AlH2(N(CH3)3) adsorbed on Al-terminated D023-ZrAl3(110) by RPBE//rev-vdW-DF2 (remark: the same calculation in rev-vdW-DF2 missed its lab check) -> formation energy referenced to solid Al and gas-phase CH4, NH3 and H2 2.52 eV
ZrCl4 adsorbed on fluorinated α-Al2O3(1-102), with 8.2 terminal F and 8.2 bridging F per nm², coverage 0.82 per nm², intact by HSE06-D3//r2SCAN+rVV10 (remark: not checked against measurements; partly dissociated, with a bond stretched by over 18%; the surface is metastable, as it has a lower form; a bond of the surface opens) -> electronic adsorption energy ΔE_ads, exothermic negative -1.94 eV
second intermediate in Ge–Si bond cleavage of Ge(SiH3)(OH)2-SiH3 (SiGe cluster model) by HF in water, 6 further explicit waters, etchant at 1 mol/L, associative path; at this point: with the bond broken and a new group on the center by B3LYP-D4/C-PCM -> Ge–Si(leaving group) distance 4.090 Å, new Ge–F bond length 1.798 Å, ∠(new bond, bond to LG) 147 degrees
α-cristobalite SiO2(101) surface with 4.9 single silanol groups per nm², gain peak (mostly the O-H stretch of hydrogen-bonded OH bonded to Si; the lower in wavenumber of 2 such) in the infrared difference spectrum (after less before, reacting groups only, field normal to the surface, 20 cm-1 line width) of the step O-Hf(C5H5)(NMe2)2* → O-HfH(C5H5)(NMe2)* + MeN=CH2 (earlier: HfCp(NMe2)3 binds at O-H and loses NMe2 as HNMe2), 1.6 nm² supercell by r2SCAN+rVV10 (remark: not checked against measurements; the product may have lower forms) -> per-cell gain in infrared absorption intensity, given as that of one equally tall line 43 km/mol
otherwise H-passivated Si(001)-2×1 surface, reaction SiH2Br2(g) → SiH2Br* + Br* (dissociative adsorption) at neighbouring atoms of two dimers in one row (bare Si and bare Si), surface cell area 2.36 nm² by transition-state theory on r2SCAN+rVV10 (remark: this method missed its lab check on barriers; a barrierless path may exist) -> log10(rate/s⁻¹) per free site from the gas at 1 Torr, 400 °C 3.4, log10(rate/s⁻¹) per free site from the gas at 1 Torr, 600 °C 2.9, log10(rate/s⁻¹) per free site from the gas at 1 Torr, 800 °C 2.6, log10(rate/s⁻¹) per free site from the gas at 1 Torr, 1000 °C 2.4
clean Ge(100)-p(2×2) surface with asymmetric dimers, N atom (bonded to 2 C and Sn; one of 2 alike) of intact adsorbed Sn(NMe2)4, at a coverage of 0.78/nm² by PBEsol ΔSCF on r2SCAN+rVV10 geometries (remark: its lab check passed, but had no case like this; at best metastable, as a reacted form is lower; less sure, as electrons probably drifted into a level that the hole pulls down) -> BE(N 1s) relative to E_vac of the surface prior to adsorption (single-line experimental calibration) 403.33 eV
MoCl5 on an initially clean (110) surface of GaAs, not dissociated, surface concentration 0.74E14 cm-2 by RPBE-D3//r2SCAN+rVV10 (remark: the same calculation in r2SCAN+rVV10 missed its lab check; partly dissociated, with a bond stretched by over 18%) -> electronic adsorption energy ΔE_ads, exothermic negative -1.68 eV
O vacancy near the interface of amorphous Al2O3 on monolayer MoS2, 6.2 Å into the amorphous Al2O3 from interface 1, total charge 0, reaction: the O vacancy + H2 → 2 H on its cations by HSE06+D3(BJ) (remark: one path at one site in one model; may include a change elsewhere in the stack; more than one step, with one saddle converged; not checked against measurements) -> relative energy of the transition state (zero: separated neutral site and H2 gas molecule) 0.75 eV